Calculated properties

compound  space group  theory  result
orthorhombic CaZn₇Al₅  Imm2, no. 44  r²SCAN  mean Bader charge (Ca) 1.34 e; mean Bader charge (Zn) -0.57 e; mean Bader charge (Al) 0.53 e
rhombohedral Ba₃Er₄O₉  R32, no. 155  r²SCAN  mean Bader charge (Ba) 1.53 e; mean Bader charge (Er) 2.12 e; mean Bader charge (O) -1.45 e
tetragonal HfGeTe  P4/nmm, no. 129  r2SCAN+rVV10  mean Bader charge (Hf) 1.65 e; mean Bader charge (Ge) -0.68 e; mean Bader charge (Te) -0.98 e
ScTi5Rh6  Cmmm  r²SCAN  mean Bader charge (Sc) 1.58 e; mean Bader charge (Ti) 1.42 e; mean Bader charge (Rh) -1.45 e
orthorhombic Hf₄MnCo₃  Pmmm, no. 47  r²SCAN  mean Bader charge (Hf) 1.31 e; mean Bader charge (Mn) -1.20 e; mean Bader charge (Co) -1.35 e
orthorhombic MnInZrTe₃  Cmcm, no. 63  r2SCAN+rVV10  mean Bader charge (Mn) 0.76 e; mean Bader charge (In) 0.58 e; mean Bader charge (Zr) 1.63 e; mean Bader charge (Te) -0.99 e
orthorhombic CaYNiS₃  Cmcm, no. 63  r²SCAN  mean Bader charge (Ca) 1.54 e; mean Bader charge (Y) 1.97 e; mean Bader charge (Ni) 0.38 e; mean Bader charge (S) -1.29 e
orthorhombic Ag₂In₈Ga₃  Cmmm, no. 65  r²SCAN  mean Bader charge (Ag) -0.50 e; mean Bader charge (In) 0.20 e; mean Bader charge (Ga) -0.21 e
cubic PrPd₃S₄  Pm3̄n, no. 223  r²SCAN  mean Bader charge (Pr) 2.00 e; mean Bader charge (Pd) 0.30 e; mean Bader charge (S) -0.73 e
Ba4Ge5Si2  P2/m  r²SCAN  mean Bader charge (Ba) 1.19 e; mean Bader charge (Ge) -0.75 e; mean Bader charge (Si) -0.52 e
monoclinic BaPtP  P2₁/c, no. 14  r2SCAN+rVV10  mean Bader charge (Ba) 1.32 e; mean Bader charge (Pt) -0.77 e; mean Bader charge (P) -0.54 e
monoclinic SrAs₂O₆  C2/c, no. 15  r²SCAN  mean Bader charge (Sr) 1.72 e; mean Bader charge (As) 2.82 e; mean Bader charge (O) -1.23 e
tetragonal Nb₄NiSi  P4/mcc, no. 124  r²SCAN  mean Bader charge (Nb) 0.62 e; mean Bader charge (Ni) -1.24 e; mean Bader charge (Si) -1.22 e
tetragonal LaYAu₄  P4/mmm, no. 123  r²SCAN  mean Bader charge (La) 1.61 e; mean Bader charge (Y) 1.83 e; mean Bader charge (Au) -0.86 e
triclinic C₁₄H₁₂Cl₂OS  P1, no. 1  r2SCAN+rVV10  mean Bader charge (C) -0.03 e; mean Bader charge (H) 0.08 e; mean Bader charge (O) -1.33 e; mean Bader charge (S) 1.35 e; mean Bader charge (Cl) -0.25 e
orthorhombic LaYSc₂  Amm2, no. 38  r²SCAN  mean Bader charge (La) 0.08 e; mean Bader charge (Sc) -0.24 e
orthorhombic Fe₂NiPt₆  Fmmm, no. 69  r²SCAN  mean Bader charge (Fe) 0.97 e; mean Bader charge (Ni) 0.35 e; mean Bader charge (Pt) -0.38 e
Y2Mg7  Cmcm  r²SCAN  mean Bader charge (Y) 1.17 e
orthorhombic SnVO₄  Cmmm, no. 65  r2SCAN+U  mean Bader charge (Sn) 2.61 e; mean Bader charge (V) 2.27 e; mean Bader charge (O) -1.22 e
orthorhombic Mn₂Pd₅As  Pbam, no. 55  r²SCAN  mean Bader charge (Mn) 0.95 e; mean Bader charge (Pd) -0.38 e; mean Bader charge (As) -0.01 e
C18H20Cl6N2Si2  P-1  r2SCAN+rVV10  mean Bader charge (N) -1.66 e; mean Bader charge (H) 0.04 e; mean Bader charge (Si) 3.06 e; mean Bader charge (C) 0.06 e; mean Bader charge (Cl) -0.77 e
rhombohedral Pd₃Au₂In₂  R3̄m, no. 166  r²SCAN  mean Bader charge (Pd) -0.30 e; mean Bader charge (Au) -0.38 e; mean Bader charge (In) 0.82 e
triclinic Tl₂HgZn₂I₆  P1̄, no. 2  r2SCAN+rVV10  mean Bader charge (Tl) 0.62 e; mean Bader charge (Hg) 0.00 e; mean Bader charge (Zn) 0.79 e; mean Bader charge (I) -0.47 e
orthorhombic BaGe₅  Imma, no. 74  r²SCAN  mean Bader charge (Ba) 1.31 e; mean Bader charge (Ge) -0.26 e